Simulation summary

| Compound | Space group | Method | Result |
|---|---|---|---|
| Fe2OCl4 | C2/m, No. 12 | r²SCAN+U+rVV10 | calculated band gap 2.38 eV |
| Fe7Co7Si2 | P-43m, No. 215 | r²SCAN | volume 11.2 Å³ per atom |
| ScFeH4 | Cmcm, No. 63 | r²SCAN | formation energy -0.36 eV per atom |
| SrB2O3F2 | P21 | GGA-PBE | formation energy -2.94 eV per atom |